Simulation summary

formula & case & method & remark & result \\
\hline
gas-phase oxidative addition WCp2 + HCl → WHCp2Cl & - & transition-state theory with Eckart tunneling on PW6B95-D3(BJ)//ωB97X-D3(BJ) & the same calculation in ωB97M-V missed its lab check on rates; needs a change of spin, so may be far slower; overstated, as the saddle lies below the reactants; may be far slower at low pressure; strong spin-orbit coupling is left out & decadic logarithm of the infinite-pressure rate coefficient in cm³ s⁻¹ molecule⁻¹ for the triplet route at 100 °C -11.0; decadic logarithm of the infinite-pressure rate coefficient in cm³ s⁻¹ molecule⁻¹ for the triplet route at 200 °C -11.5; decadic logarithm of the infinite-pressure rate coefficient in cm³ s⁻¹ molecule⁻¹ for the triplet route at 300 °C -11.7; decadic logarithm of the infinite-pressure rate coefficient in cm³ s⁻¹ molecule⁻¹ for the triplet route at 400 °C -11.9 \\
gas-phase ligand exchange Ru(CH3)Cp(CO)2 + BH3 → RuHCp(CO)2 + BH2CH3 & - & transition-state theory with Eckart tunneling on PW6B95-D3(BJ)//ωB97X-D3(BJ) & not checked against measurements & log10 of the bimolecular rate constant in cm³/(molecule·s) at 100 °C (high-pressure limit) -23.7; log10 of the bimolecular rate constant in cm³/(molecule·s) at 200 °C (high-pressure limit) -21.5; log10 of the bimolecular rate constant in cm³/(molecule·s) at 300 °C (high-pressure limit) -20.1; log10 of the bimolecular rate constant in cm³/(molecule·s) at 400 °C (high-pressure limit) -19.0 \\
reaction WOF$_4$(g) + SiH$_4$(g) → WO(SiH$_3$)F$_3$(g) + HF(g) & - & transition-state theory with Eckart tunneling on CCSD(T)//ωB97X-D3(BJ) (ωB97X-V for some structures) & not checked against measurements; its basis overbinds saddles with such heavy atoms, so the barrier is probably too low & log10 of the bimolecular rate constant in cm³/(molecule·s) at 100 °C (high-pressure limit) -39.5; log10 of the bimolecular rate constant in cm³/(molecule·s) at 200 °C (high-pressure limit) -33.8; log10 of the bimolecular rate constant in cm³/(molecule·s) at 300 °C (high-pressure limit) -30.1; log10 of the bimolecular rate constant in cm³/(molecule·s) at 400 °C (high-pressure limit) -27.4 \\
gas-phase reaction HfCp2Cl2 + cyclo[NHSiH2NHSiH2] → Hf(cyclo[NSiH2NHSiH2])Cp2Cl + HCl & second reactant: a molecular model of a silazane ring of two Si; surface modeled: silicon nitride & transition-state theory with Eckart tunneling on PW6B95-D3(BJ)//ωB97X-D3(BJ) & not checked against measurements; a structure keeps a stray imaginary mode & log10 of the bimolecular rate constant in cm³/(molecule·s) at 100 °C (high-pressure limit) -20.3; log10 of the bimolecular rate constant in cm³/(molecule·s) at 200 °C (high-pressure limit) -19.0; log10 of the bimolecular rate constant in cm³/(molecule·s) at 300 °C (high-pressure limit) -18.4; log10 of the bimolecular rate constant in cm³/(molecule·s) at 400 °C (high-pressure limit) -18.0 \\
the gas-phase ligand exchange TiI4 + BCl3 → TiClI3 + BCl2I & - & transition-state theory with Eckart tunneling on r2SCAN-D4//ωB97X-D3(BJ) & not checked against measurements & log10 of the bimolecular rate constant in cm³/(molecule·s) at 100 °C (high-pressure limit) -22.9; log10 of the bimolecular rate constant in cm³/(molecule·s) at 200 °C (high-pressure limit) -21.1; log10 of the bimolecular rate constant in cm³/(molecule·s) at 300 °C (high-pressure limit) -19.8; log10 of the bimolecular rate constant in cm³/(molecule·s) at 400 °C (high-pressure limit) -18.9 \\
reaction GeCl$_4$(g) + SiHCl$_3$(g) → GeCl$_3$SiCl$_3$(g) + HCl(g) & - & transition-state theory with Eckart tunneling on ωB97M-V//ωB97X-D3(BJ) & not checked against measurements & log10 of the bimolecular rate constant in cm³/(molecule·s) at 100 °C (high-pressure limit) -52.0; log10 of the bimolecular rate constant in cm³/(molecule·s) at 200 °C (high-pressure limit) -44.1; log10 of the bimolecular rate constant in cm³/(molecule·s) at 300 °C (high-pressure limit) -38.9; log10 of the bimolecular rate constant in cm³/(molecule·s) at 400 °C (high-pressure limit) -35.2 \\
homogeneous gas reaction in which BCl$_3$ and BH$_3$ swap ligands to yield BHCl$_2$ and BH$_2$Cl & - & transition-state theory with Eckart tunneling on r2SCAN-D4//ωB97X-D3(BJ) & not checked against measurements; overstated, as the saddle lies below the reactants & log10 of the bimolecular rate constant in cm³/(molecule·s) at 100 °C (high-pressure limit) -11.2; log10 of the bimolecular rate constant in cm³/(molecule·s) at 200 °C (high-pressure limit) -11.5; log10 of the bimolecular rate constant in cm³/(molecule·s) at 300 °C (high-pressure limit) -11.7; log10 of the bimolecular rate constant in cm³/(molecule·s) at 400 °C (high-pressure limit) -11.8 \\
gas-phase reaction MoH2Cp2 + Si(OH)(OSiH3)3 → MoH(OSi(OSiH3)3)Cp2 + H2 & second reactant: a molecular model of a lone silanol; surface modeled: silica & transition-state theory with Eckart tunneling on r2SCAN-D4//ωB97X-D3(BJ) & not checked against measurements & log10 of the bimolecular rate constant in cm³/(molecule·s) at 100 °C (high-pressure limit) -36.2; log10 of the bimolecular rate constant in cm³/(molecule·s) at 200 °C (high-pressure limit) -32.0; log10 of the bimolecular rate constant in cm³/(molecule·s) at 300 °C (high-pressure limit) -29.2; log10 of the bimolecular rate constant in cm³/(molecule·s) at 400 °C (high-pressure limit) -27.2 \\
gas-phase addition of SiH$_4$ to MoOF$_4$ to form Mo(SiH$_3$)(OH)F$_4$ & - & transition-state theory with Eckart tunneling on PBE0-D3(BJ)//ωB97X-D3(BJ) & not checked against measurements; may be far slower at low pressure & log10 of the bimolecular rate constant in cm³/(molecule·s) at 100 °C (high-pressure limit) -42.1; log10 of the bimolecular rate constant in cm³/(molecule·s) at 200 °C (high-pressure limit) -36.1; log10 of the bimolecular rate constant in cm³/(molecule·s) at 300 °C (high-pressure limit) -32.0; log10 of the bimolecular rate constant in cm³/(molecule·s) at 400 °C (high-pressure limit) -29.1 \\
gas-phase addition of H$_2$O to MoOCl$_3$ to form Mo(OH)$_2$Cl$_3$ & - & transition-state theory with Eckart tunneling on CCSD(T)//ωB97X-D3(BJ) & not checked against measurements; may be far slower at low pressure; its basis overbinds saddles with such heavy atoms, so the barrier is probably too low & log10 of the bimolecular rate constant in cm³/(molecule·s) at 100 °C (high-pressure limit) -26.2; log10 of the bimolecular rate constant in cm³/(molecule·s) at 200 °C (high-pressure limit) -23.8; log10 of the bimolecular rate constant in cm³/(molecule·s) at 300 °C (high-pressure limit) -22.1; log10 of the bimolecular rate constant in cm³/(molecule·s) at 400 °C (high-pressure limit) -20.8 \\
the gas-phase silylation PtCl2(CO)2 + SiH2Cl2 → Pt(SiHCl2)Cl(CO)2 + HCl & - & transition-state theory with Eckart tunneling on PBE0-D3(BJ)//ωB97X-D3(BJ) & not checked against measurements; a lower saddle may exist & log10 of the bimolecular rate constant in cm³/(molecule·s) at 100 °C (high-pressure limit) -30.5; log10 of the bimolecular rate constant in cm³/(molecule·s) at 200 °C (high-pressure limit) -27.2; log10 of the bimolecular rate constant in cm³/(molecule·s) at 300 °C (high-pressure limit) -25.1; log10 of the bimolecular rate constant in cm³/(molecule·s) at 400 °C (high-pressure limit) -23.6 \\
homogeneous gas reaction in which SiH$_3$N(CH$_3$)$_2$ and BCl$_3$ swap ligands to yield SiH$_2$ClN(CH$_3$)$_2$ and BHCl$_2$ & - & transition-state theory with Eckart tunneling on r2SCAN-D4//ωB97X-D3(BJ) & not checked against measurements & log10 of the bimolecular rate constant in cm³/(molecule·s) at 100 °C (high-pressure limit) -20.7; log10 of the bimolecular rate constant in cm³/(molecule·s) at 200 °C (high-pressure limit) -19.5; log10 of the bimolecular rate constant in cm³/(molecule·s) at 300 °C (high-pressure limit) -18.8; log10 of the bimolecular rate constant in cm³/(molecule·s) at 400 °C (high-pressure limit) -18.2 \\
homogeneous gas reaction in which Ta(CH$_3$)$_3$Cl$_2$ and Si$_2$H$_6$ swap ligands to yield TaH(CH$_3$)$_3$Cl and SiH$_3$SiH$_2$Cl & - & transition-state theory with Eckart tunneling on PW6B95-D3(BJ)//ωB97X-D3(BJ) & not checked against measurements & log10 of the bimolecular rate constant in cm³/(molecule·s) at 100 °C (high-pressure limit) -29.2; log10 of the bimolecular rate constant in cm³/(molecule·s) at 200 °C (high-pressure limit) -26.0; log10 of the bimolecular rate constant in cm³/(molecule·s) at 300 °C (high-pressure limit) -24.0; log10 of the bimolecular rate constant in cm³/(molecule·s) at 400 °C (high-pressure limit) -22.5 \\
gas-phase abstraction Pt(CH3)2(cod) + OH → Pt(cyclo[CH2CH2CHCHCH2CHCHCH])(CH3)2 + H2O & cod: 1,5-cyclooctadiene & transition-state theory with Eckart tunneling on PW6B95-D3(BJ)//ωB97X-D3(BJ) & not checked against measurements; overstated, as the saddle lies below the reactants & log10 of the bimolecular rate constant in cm³/(molecule·s) at 100 °C (high-pressure limit) -10.0; log10 of the bimolecular rate constant in cm³/(molecule·s) at 200 °C (high-pressure limit) -10.6; log10 of the bimolecular rate constant in cm³/(molecule·s) at 300 °C (high-pressure limit) -10.9; log10 of the bimolecular rate constant in cm³/(molecule·s) at 400 °C (high-pressure limit) -11.2 \\
reaction MoI$_4$(g) + SiH$_4$(g) → Mo(SiH$_3$)I$_3$(g) + HI(g) & - & transition-state theory with Eckart tunneling on r2SCAN-D4//ωB97X-D3(BJ) & not checked against measurements & log10 of the bimolecular rate constant in cm³/(molecule·s) at 100 °C (high-pressure limit) -31.0; log10 of the bimolecular rate constant in cm³/(molecule·s) at 200 °C (high-pressure limit) -27.0; log10 of the bimolecular rate constant in cm³/(molecule·s) at 300 °C (high-pressure limit) -24.3; log10 of the bimolecular rate constant in cm³/(molecule·s) at 400 °C (high-pressure limit) -22.3 \\
gas-phase abstraction pathway from IrH(CO)$_4$ + CH$_3$ to Ir(CO)$_4$ + CH$_4$ & - & transition-state theory with Eckart tunneling on ωB97M-V//ωB97X-D3(BJ) & not checked against measurements; strong spin-orbit coupling is left out & log10 of the bimolecular rate constant in cm³/(molecule·s) at 100 °C (high-pressure limit) -13.7; log10 of the bimolecular rate constant in cm³/(molecule·s) at 200 °C (high-pressure limit) -13.5; log10 of the bimolecular rate constant in cm³/(molecule·s) at 300 °C (high-pressure limit) -13.3; log10 of the bimolecular rate constant in cm³/(molecule·s) at 400 °C (high-pressure limit) -13.2 \\